First-principles data

We ran LDA on a (010) slab of ZrTiSi2 (space group P2_1/m, no. 11) (3.7 Å thin film) and found that its surface energy γ is 2.20 J/m².

When a (100) slab of FeCoNi (space group Imm2, no. 44) (4.8 Å thin film) is calculated with MEAM (force field), the surface energy γ is 2.17 J/m².

We ran r2SCAN on the (110) surface of Ta5As4 (space group I4/m) (13.8 Å film) (remark: doubtful: it includes the strain energy of another functional's geometry) and found that its surface energy γ is 1.05 J/m².

We ran vdW-DF2 on a (010) slab of W3Mo2 (space group Fmmm, no. 69) (8.9 Å thin film) (remark: doubtful: it includes the strain energy of another functional's geometry) and found that its surface energy γ is 2.60 J/m².

We ran PET-OMAD-S (machine-learned potential) on a (001) slab of HfTa2Si6 (space group C222, no. 21) (6.6 Å thin film) and found that its surface energy γ is 2.31 J/m².

When a (010) slab of PtCuSn2 (space group Pnnm, no. 58) (14.1 Å thin film) is calculated with PET-OMat-S (machine-learned potential), the surface energy γ is 0.79 J/m².

We ran PET-OMAD-S (machine-learned potential) on a (0001) slab of geikielite (MgTiO3) (13.9 Å thin film) and found that its surface energy γ is 1.10 J/m².

We ran WC on a (111) slab of Ni (space group Fm-3m, no. 225) (8.0 Å thin film) (remark: doubtful: it includes the strain energy of another functional's geometry) and found that its surface energy γ is 2.29 J/m². When Ni (Fm-3m) is measured, the mean surface energy is 1.94 J/m² (at melting point, in vacuum, zero creep).

When a (11-20) slab of ZrV2CN2 (space group P3m1, no. 156) (4.5 Å thin film) is calculated with PBEsol, the surface energy γ is 2.61 J/m².

When a (010) slab of HfZrO4 (space group Pc, no. 7) (15.1 Å thin film) is calculated with r2SCAN, the surface energy γ is 2.04 J/m².

When a (11-20) slab of Mn2SeTe (space group R3m, no. 160) (4.2 Å thin film) is calculated with PBEsol (remark: not the ground state), the surface energy γ is 0.37 J/m².

When a (001) slab of FeCrSi2 (space group P2_1, no. 4) (13.5 Å thin film) is calculated with PBEsol, the surface energy γ is 2.98 J/m².